Computed values

HSE06+D3(BJ) run on BiSbSe3, atomically thin sheet finished: theoretical minimum direct band gap = 1.492 eV
HSEsol run on GaTe, sheet, two layers, parallel, Te over Te finished: theoretical minimum direct band gap = 2.159 eV